1. a-InGaZnO4 model prepared by cooling at 3 K/ps, O atom (bonded to 1 Ga and 3 Zn; 2.84 Å from the defect) at an O vacancy holding one H (charge -1; as H on metal; the missing O was bonded to 1 Ga and 3 Zn; nearest metals Zn at 2.0 Å, Ga at 2.0 Å, In at 2.1 Å, Zn at 2.8 Å and Ga at 2.9 Å): HSE06 on r2SCAN geometries (remark: such values missed their lab check; a learned potential made the glass; metals trap two of the electrons, and in HSE06 such forms are almost never as stable as charge +1) quadrupole coupling C_Q of ¹⁷O -2.20 MHz